- monoclinic NaLiTiCrSe₄ (P2), superlattice with a 2 + 2 repeat: LDA magnetic moment 0.47 μB/atom
- tetragonal CsSrSb (P4/nmm): LDA hole mass (harmonic mean over directions) 1.005 m_e
- cubic antiperovskite Sr₃SnO: r²SCAN volume 27.3 Å³/atom
- HfPd (P4/nmm): HSE06 (remark: doubtful: the average over energy may be far from the value at the Fermi level itself, and can even change the other way) density of states within about 0.4 eV of the Fermi level 0.653 states/eV per atom
- D022 niobium trialuminide (I4/mmm): RPA@r2SCAN formation energy -0.46 eV/atom
- orthorhombic Ag₂AlGaS₄ (P222₁), superlattice with a 2 + 2 repeat: r²SCAN formation energy -0.78 eV/atom
- hexagonal NbMoB₄ (P6/mmm), superlattice with a 1 + 1 repeat: r²SCAN density of states within about 0.4 eV of the Fermi level 0.378 states/eV per atom
- rhombohedral Ti₂Ru₃BiSb (R3m), superlattice with a 1 + 1 repeat: PBEsol+DMFT largest lasting moment of a d shell in the paramagnet 0.017 μB, largest instantaneous moment of a d shell 1.563 μB